DFT results

| formula | space group | system | method | remark | result |
|---|---|---|---|---|---|
| decomposition of chemisorbed or physisorbed C2H5 to surface-bound C2H4 and H on Ni/Si-terminated NiSi(111) | - | - | harmonic transition-state theory on optB88-vdW//rev-vdW-DF2 | the same calculation in rev-vdW-DF2 missed its lab check on barriers | log10 of the forward rate coefficient in s⁻¹ at 200 °C -3.7; log10 of the forward rate coefficient in s⁻¹ at 300 °C -1.0; log10 of the forward rate coefficient in s⁻¹ at 400 °C 1.0; log10 of the reverse rate constant in s⁻¹ at 300 °C, per site at unit coverages -2.3 |
| a-Al2O3 (7.2 OH/nm²) | - | reaction Mo(C6H6)2 → Mo(C6H6)* + C6H6 at a full inhibitor layer of acetic acid (bound by AcOH + OH* → C2H3O2* + H2O; 5.4 per nm²), less one molecule per cell,, slab cell with a surface area of 1.11 nm² | rev-vdW-DF2//r²SCAN+rVV10 | not checked against measurements; a lower path may exist; an unconfirmed saddle; one patch of a glass that a learned potential made; the reference layer relaxed to a lower form; the slab has a lower form | activation barrier from the adsorbed state 1.76 eV |
| BN | F-43m, no. 216 | In_B, uncharged defects, concentration 1×10^20 cm^-3 | r²SCAN + T-matrix and Boltzmann transport | this method missed its lab check | κph at T = 200 K 369 W/(m·K); κph at T = 400 K 278 W/(m·K); κph at T = 600 K 243 W/(m·K) |
| Ge | - | As_Ge–Ga_Ge center, at the measured lattice, charge 0, atom: As with 3 Ge at 2.48 Å and 1 Ga at 2.50 Å, part of the defect | r²SCAN ΔSCF | such values missed their lab check; one k-point can split like atoms by about 0.3 eV | ΔEB(As 3d) relative to As_Ge (q = +1) -0.47 eV; initial-state term of ΔEB(As 3d) (reference: As on the Ge site, defect charge +1) -0.52 eV; final-state component of the As 3d CLS (vs. As_Ge with q = +1) 0.05 eV |
| H-transfer step from adsorbed CH3CHO to the Ir(111) surface, CH3CHO* → CH3CO* + H* | - | - | harmonic transition-state theory on RPBE//rev-vdW-DF2 | the saddle is mainly another motion than the bond's breaking | log10 of the reverse rate constant in s⁻¹ at 300 °C, per site at unit coverages 2.2; log10 of the probability of reaction per surface impingement from the gas at 300 °C -7.1 |
| Zn substituting for Ru at the Σ5 (310)[001] symmetric tilt grain boundary in CsCl-type RuAl | - | 3.55 solute atoms per nm² | r2SCAN | - | shortest Zn–Al interatomic distance 2.44 Å; shortest Zn–Ru interatomic distance 2.50 Å; closest Zn-Zn approach 2.98 Å; Bader-analysis charge state of the zinc solute (negative = electrons gained) 0.01 e; solute-induced expansion normal to the boundary (relative to the clean boundary) 0.02 Å |
| polar orthorhombic (Pca21) Hf0.5Zr0.5O2 with Sr on 6.25% of the cation sites and compensating vacancies on 3.12% of the O sites | - | stress-free, one quasi-random Hf15Zr15Sr2O62 cell, single domain, axis 1 the long one and 3 along the polarization as counted from fluorite | r²SCAN+rVV10 | not checked against measurements | elastic modulus C11 356 GPa; elastic modulus C22 347 GPa; elastic modulus C33 352 GPa; elastic modulus C23 115 GPa; elastic modulus C13 112 GPa; elastic modulus C12 138 GPa |
| hydroxylated monoclinic ZrO2(-111), with 4.5 bridging OH per nm² | - | reaction Ru(tmm)(CO)3 → Ru(tmm)(CO)2* + CO (Ru(tmm)(CO)3 = tricarbonyl(trimethylenemethane)ruthenium) at a full inhibitor layer of acetylacetone (enol) (bound by Hacac + OH* → C5H7O2* + H2O; 3.0 per nm²), less one molecule per cell,, 1.33 nm² cell, gas at 10 Pa | transition-state theory on optB88-vdW//r²SCAN+rVV10 | not checked against measurements; a spectator ligand has slipped on or left its metal; the reference layer relaxed to a lower form; with estimated vibrations | lg(r_net / s⁻¹) per site, competing pathways excluded, T = 150 °C -14.8; lg(r_net / s⁻¹) per site, competing pathways excluded, T = 250 °C -12.1; lg(r_net / s⁻¹) per site, competing pathways excluded, T = 350 °C -10.3 |
| gaseous TaF2Cl3 | - | name: trichlorodifluorotantalum | ωB97X-D3(BJ) | - | Ta Hirshfeld charge 0.74 e; Hirshfeld charge on each F atom -0.22 e; Hirshfeld charge on each Cl atom -0.10 e |
| amorphous In-Ga-Zn oxide (In:Ga:Zn = 1:3:6) | - | In atom (bonded to 5 O and 1 H; to 5 O without the defect; 2.44 Å from the defect) at interstitial H (charge -1; as H on metal; nearest metals Ga at 1.6 Å, In at 2.4 Å, Zn at 2.9 Å, Ga at 2.9 Å and Ga at 3.0 Å) | r2SCAN | such values missed their lab check, which had only other elements; a learned potential made the glass; usually not the lowest form at this charge | indium-115 quadrupolar coupling C_Q 302 MHz; electric-field-gradient (EFG) asymmetry η 0.41 |
| Mg | Im-3m, no. 229 | - | r2SCAN | not checked against measurements; the lattice has imaginary phonons at 295 K in one or more functionals | squared intraband plasma frequency in energy units, ħ²ω_p² 68.3 eV² |
| GaMe3 adsorbed on fluorinated rutile SnO2(110), with 4.7 terminal F and 4.7 bridging F per nm² | - | coverage 0.78 × 10¹⁴ cm⁻², molecular state | r²SCAN+rVV10 | partly dissociated, with a bond stretched by over 18%; the gap nearly closes, so it's sensitive to the cell and method; at best metastable, as a reacted form is lower in r2SCAN+rVV10 | adsorbate net charge from Bader analysis 0.90 e; vacuum-level change caused by the adsorbate -2.53 eV; magnitude of the net Hirshfeld spin moment on the adsorbate 0.98 μ_B |
| ordered Hf0.5Zr0.5O2 | Pc, no. 7 | Si_Hf–O_i center, polar orthorhombic phase, alternating Hf/Zr (001) layers, charge state 0 | r2SCAN | such values missed their lab check | initial-state ΔEB(O 1s) w.r.t. perfect crystal (one atom at r = 3.8 Å from defect center, higher-valued of 2 site types at this r) -0.02 eV; O 1s binding energy shift relative to defect-free bulk in the initial-state approximation (single atom 4.5 Å from the defect centre) -0.28 eV |
| F-terminated Si(100)-(2×1) (one F per dimer atom) | - | Si atom (in Cl2HSi; bonded to H and 2 Cl, and to F of the surface) of reacted SiHCl3 (split into Cl2FHSi (with F from the slab, with no bond to the surface) and Cl (on Si)), θ = 0.85 nm⁻² | PBEsol ΔSCF on r²SCAN+rVV10 geometries | not checked against measurements; other products may be lower | Si 2p3/2 XPS chemical shift with respect to Si bound to H and 3 Cl in gas-phase SiHCl3 -0.60 eV |
| amorphous-phase AlN | - | one Ne atom, most stable site in a single supercell, center 2.26 Å from the nearest unperturbed host atom, shortest guest–host distance d(Ne–N) = 2.39 Å | rev-vdW-DF2 on r²SCAN+rVV10 geometries | not checked against measurements; a learned potential made the glass | incorporation energy E_inc (free-gas reference, negative means bound) 1.21 eV |
| the gas-phase dissociative ionization e⁻ + B(NMe3) → B⁺ + NMe3 + 2 e⁻ | - | - | B2GP-PLYP-D3(BJ)//ωB97X-D3(BJ) | not checked against measurements | thermodynamic threshold energy at 0 K 9.37 eV |